{"compound": "MoTa₂O₈", "space_group": "Cmm2", "method": "r²SCAN", "remark": "doubtful", "me* [m0]": 2.77}